First-principles data

With r²SCAN, we obtain for Ta2ON2 (Pnma, #62) a mass density of 13.48 g/cm3, an energy relative to the most stable decomposition products of 66 meV per atom and an E_coh of 7.45 eV/atom. Calculations on TlAsTe2 (R-3m, #166) with r2SCAN+rVV10 yield a mass density of 7.33 g/cm3, an energy relative to the most stable decomposition products of 16 meV per atom and an E_coh of 2.73 eV/atom. Calculations on NaRuO3 (Pnna) with r²SCAN yield a mass density of 4.86 g/cm3 and an E_coh of 4.50 eV/atom. With r²SCAN, we obtain for alpha-quartz SiO2 a mass density of 2.63 g/cm3, an energy relative to the most stable decomposition products of -390 meV per atom and an E_coh of 6.47 eV/atom. As measured, SiO2 (P3121) has a density of 2.648 g/cm³ (α-quartz, calculated from cell) and a cohesive energy of 6.41 eV per atom (α-quartz). With r2SCAN+rVV10, we obtain for TiAg2Br6 (C2, #5) a mass density of 4.87 g/cm3, an energy relative to the most stable decomposition products of 51 meV per atom and an E_coh of 3.10 eV/atom. Calculations on rock-salt LaP (Fm-3m) with HSEsol yield a mass density of 5.20 g/cm3 and an energy relative to the most stable decomposition products of -213 meV per atom. In experiments on it, the density is 5.22 g/cm³. Calculations on BeLi2Br4 (P-3m1, #164) with r2SCAN+rVV10 yield a mass density of 3.62 g/cm3 and an E_coh of 3.31 eV/atom. With r2SCAN+U, we obtain for Al2CrMoO6 (R3) a mass density of 5.13 g/cm3 and an energy relative to the most stable decomposition products of 54 meV per atom. With r2SCAN+U, we obtain for Sr4Fe2O9C (Fmm2, #42) a mass density of 4.76 g/cm3 and an energy relative to the most stable decomposition products of 9 meV per atom. Calculations on Fr5Cu4O7(O2) (P1) with r²SCAN yield a mass density of 5.81 g/cm3, an energy relative to the most stable decomposition products of 107 meV per atom and a DOS at the Fermi level of 0.25 per eV per atom. With r2SCAN+rVV10, we obtain for ZnTl2Br4 (Fd-3m, #227) a mass density of 5.48 g/cm3 and an E_coh of 2.69 eV/atom. With r2SCAN+U, we obtain for CoMg2O3 (Immm, #71) a mass density of 4.56 g/cm3 and an energy relative to the most stable decomposition products of 1 meV per atom. Calculations on ReCrWP (I-42m, #121) with r²SCAN yield a mass density of 13.86 g/cm3, an energy relative to the most stable decomposition products of 111 meV per atom, an E_coh of 5.78 eV/atom and a DOS at the Fermi level of 0.59 per eV per atom. With r²SCAN, we obtain for NiCoCa2Si6 (Amm2, #38) a mass density of 3.85 g/cm3, an energy relative to the most stable decomposition products of 38 meV per atom, an E_coh of 4.61 eV/atom and a DOS at the Fermi level of 0.27 per eV per atom. With PBE, we obtain for Al2NiYSi (I4/mmm, #139) a mass density of 4.58 g/cm3, an energy relative to the most stable decomposition products of 83 meV per atom, an E_coh of 4.67 eV/atom and a DOS at the Fermi level of 0.58 per eV per atom. With r2SCAN+U, we obtain for CoVO5P (C2/c, #15) a mass density of 4.15 g/cm3. Calculations on CdMgCaAs2 (P3m1, #156) with r²SCAN yield a mass density of 4.58 g/cm3, an energy relative to the most stable decomposition products of -6 meV per atom and an E_coh of 3.07 eV/atom. Calculations on CrNa2O4 (Cmcm, #63) with r²SCAN yield a mass density of 2.84 g/cm3, an energy relative to the most stable decomposition products of -134 meV per atom and an E_coh of 4.49 eV/atom. As measured, it has a density of 2.7 g/cm³ and a cohesive energy of 2950.1 kJ/mol, or 4.368 eV per atom (298 K). Calculations on RhFe2Ba3O9 (R-3m, #166) with r2SCANh yield a mass density of 6.41 g/cm3. With r2SCAN+rVV10, we obtain for CrCsH2 (I-42d, #122) a mass density of 4.08 g/cm3, an energy relative to the most stable decomposition products of 257 meV per atom and an E_coh of 2.30 eV/atom. Calculations on LiMgMn3O12 (R3) (no spin) with PBE yield a mass density of 2.18 g/cm3 and an E_coh of 4.56 eV/atom. With PBE, we obtain for LiMn5Ge2 (I-42d) a mass density of 7.30 g/cm3, an energy relative to the most stable decomposition products of 55 meV per atom, an E_coh of 3.65 eV/atom and a DOS at the Fermi level of 0.49 per eV per atom. With r²SCAN, we obtain for ZnLiPS4 (I41, #80) a mass density of 2.56 g/cm3, an energy relative to the most stable decomposition products of 61 meV per atom and an E_coh of 3.34 eV/atom. Calculations on CrCO3 (C2/c, #15) with r2SCAN+U yield a mass density of 3.62 g/cm3 and an energy relative to the most stable decomposition products of 148 meV per atom. With r²SCAN, we obtain for Sn2Co2Th (I4/mmm, #139) a mass density of 9.68 g/cm3, an energy relative to the most stable decomposition products of 114 meV per atom, an E_coh of 4.62 eV/atom and a DOS at the Fermi level of 0.56 per eV per atom. Calculations on KPo (P63/mmc, #194) with r2SCAN+rVV10 yield a mass density of 4.67 g/cm3, an energy relative to the most stable decomposition products of 38 meV per atom, an E_coh of 2.53 eV/atom and a DOS at the Fermi level of 0.57 per eV per atom. With r2SCAN+rVV10, we obtain for Au2InAlSe4 (I222) a mass density of 7.01 g/cm3, an energy relative to the most stable decomposition products of 18 meV per atom and an E_coh of 3.64 eV/atom. With r2SCAN+rVV10, we obtain for NaCl-type ZrSe a mass density of 6.96 g/cm3, an E_coh of 5.54 eV/atom and a DOS at the Fermi level of 0.755 per eV per atom. With r²SCAN, we obtain for Ba2TiReO6 (Fm-3m) a mass density of 7.75 g/cm3, an E_coh of 6.21 eV/atom and a DOS at the Fermi level of 0.089 per eV per atom. With r²SCAN, we obtain for LiSrScF6 (P-31c) a mass density of 3.33 g/cm3, an energy relative to the most stable decomposition products of 28 meV per atom and an E_coh of 5.41 eV/atom. Calculations on Tl2AgCuTe2 (P-4m2) with r²SCAN yield a mass density of 8.13 g/cm3 and an E_coh of 2.76 eV/atom. With r2SCAN+rVV10, we obtain for NaY2CuTe4 (R3m) a mass density of 5.47 g/cm3, an energy relative to the most stable decomposition products of 21 meV per atom and an E_coh of 4.30 eV/atom.